DFT results

Zr6OsSb2 [P-62m] by phonons alone in r²SCAN, at 300 K → electron mean free path λ (300 K) 1.4 nm